{"formula": "Ta-doped polar orthorhombic (Pca2_1) ZrO2 with Ta on 12.5% of the cation sites and compensating vacancies on 3.12% of the cation sites", "case": "zero stress, one Zr27Ta4O64 special quasirandom structure (SQS)", "xc": "r2SCAN+rVV10", "mean q_B(Ta) [e]": 3.04, "mean q_B(Zr) [e]": 2.69, "mean q_B(O) [e]": -1.32}